clean wurtzite ZnO(10-10), surface Zn atom (bonded to 3 O, and to F of the adsorbate; 1.0 Å below the adsorbate-free surface's top heavy atom; Zn-O 1.86 to 1.96 Å, Zn-adsorbate F 2.01 Å; one of 3 alike) beside the adsorbed product of the step WF5* → WF4* + F* (earlier: WF6 dissociates at its bond to F), adsorbed at a surface density of 0.75 × 10¹⁴ per cm²; PBEsol ΔSCF on r²SCAN+rVV10 geometries (remark: its lab check passed, but had no case like this; the product may have lower forms); XPS chemical shift of Zn 2p3/2 from the substrate component 0.16 eV
Ru(0001), with a quarter layer of O in hcp hollows (2×2), Zn atom (bonded to 2 C, and to Ru of the surface) of intact adsorbed ZnEt2, coverage 0.57 per nm²; r²SCAN ΔSCF on r²SCAN+rVV10 geometries (remark: not checked against measurements; at best metastable, as a reacted form is lower); work-function-corrected Zn 2p3/2 core-level shift relative to Zn bonded to 2 C in gaseous ZnEt2 (adsorbate-free surface Φ added) -1.88 eV; initial-state part of the Zn 2p3/2 shift (relative to Zn bonded to 2 C in gaseous ZnEt2, after adding the adsorbate-free surface's work function) 0.57 eV; final-state (screening) part of the Zn 2p3/2 shift (relative to Zn bonded to 2 C in gaseous ZnEt2, after adding the adsorbate-free surface's work function) -2.45 eV